Simulation summary

An added Sb atom (bonded to 2 O at 1.94 to 1.95 Å and 1 Si at 2.62 Å; 1.7 Å into the amorphous SiO2 from the interface) at a Si dangling bond (backed by two O and one Si) with Sb in place of the Si (charge 0; 1.7 Å into the amorphous SiO2 from the interface) in a stack of SiO2 layer on the (110) surface of silicon was studied in HSE06 hybrid DFT (remark: one small model of the interface), where its antimony partial atomic charge (IAO scheme, ground state) equals 1.18 e.